Computed values

PBEsol gives InGa₆As₇ [R3] an E_f of -0.29 eV/atom.
rev-vdW-DF2 gives GaGeS3 [P-31m] an E_f of -0.50 eV/atom.
r2SCAN gives Ag₂Cu₄Pt [Imm2] an E_f of 0.03 eV/atom.
PET-OMat-S (machine-learned potential) gives Ru₂CuNiAl₄ [P4mm] an E_f of -0.57 eV/atom.
r2SCAN gives Ag₇Cu [I4/mmm] an E_f of 0.04 eV/atom.
HSE06 predicts that CsRbPtH4 [I-4m2] has an E_f of -0.47 eV/atom.
PET-OMat-S (machine-learned potential) gives TaCoIrNi [Pmmm] an E_f of -0.44 eV/atom.
PBEsol gives SrVF₆ [R3̄m] an E_f of -3.23 eV/atom.
LAK gives PbMoF₆ [P312] (remark: doubtful: it includes the strain energy of another functional's geometry) an E_f of -2.83 eV/atom.
When SnO2 (P42/mnm) is measured, the formation enthalpy is -577.6 kJ/mol (298 K). RPA@r2SCAN predicts that SnO2 [Fd-3m] has an E_f of -1.66 eV/atom.
r2SCAN gives NiAgSn₆ [P3̄] an E_f of 0.13 eV/atom.
PBEsol gives LiCrSe₂ [R3̄m] an E_f of -0.79 eV/atom.
HSE06 gives MgMnBr₆ [P312] (remark: doubtful: it includes the strain energy of another functional's geometry) an E_f of -0.89 eV/atom.
mBEEF predicts that Pb₂CoSbO₆ [Fm3̄m] has an E_f of -1.24 eV/atom.
r2SCAN gives La₂Ir₃GaSi₄ [P4̄m2] an E_f of -0.94 eV/atom.
PBEsol predicts that BaCaAl₂O₅ [Cm] has an E_f of -3.00 eV/atom.
r2SCAN+rVV10 predicts that CrNi₃As₂ [Ibam] (remark: doubtful: it includes the strain energy of another functional's geometry) has an E_f of -0.14 eV/atom.
PBEsol gives NaInSb [P1] an E_f of -0.24 eV/atom.
LDA predicts that Cu2YMnSe4 [I-42m] (remark: doubtful: it includes the strain energy of another functional's geometry) has an E_f of -0.48 eV/atom.
PBEsol gives MgCdZn₄Te₆ [P3m1] an E_f of -0.44 eV/atom.
PET-OMat-S (machine-learned potential) predicts that MgSc₂Ir [P4/mmm] has an E_f of -0.56 eV/atom.
HSE06 gives RuPd₃Ir₂Si₃ [Cm] (remark: doubtful: it includes the strain energy of another functional's geometry) an E_f of -0.63 eV/atom.
WC gives NaCrSe₂ [R3̄m] an E_f of -0.79 eV/atom.
HSE06 predicts that SnGeO₄ [I4̄] has an E_f of -1.56 eV/atom.
WC predicts that KLaIn2Cl6 [R3] (remark: doubtful: it includes the strain energy of another functional's geometry) has an E_f of -1.67 eV/atom.
In experiments on Cu3Sb (phase not stated), the formation enthalpy is -2.5 kcal/mol (298 K). PBEsol predicts that Cu₃Sb (copper(I) antimonide) [P6₃/mmc] has an E_f of 0.05 eV/atom.
PET-OMAD-S (machine-learned potential) gives BaPd₂AsSb [I4/mmm] an E_f of -0.78 eV/atom.
r2SCAN+rVV10 predicts that LiHgPS4 [I-4] has an E_f of -0.64 eV/atom.
MACE-MPA-0 (machine-learned potential) predicts that Ti₃Ni₅Al₄ [Pmm2] (remark: doubtful: it relaxed to a cell whose proportions differ from the given one's by over 8%) has an E_f of -0.44 eV/atom.
PBEsol gives Sr2ZrHfO6 [C2/m] an E_f of -3.40 eV/atom.
HSE06 predicts that CdScPS [R3m] has an E_f of -0.99 eV/atom.
r2SCAN predicts that YPd₂Zn [R3̄m] has an E_f of -0.77 eV/atom.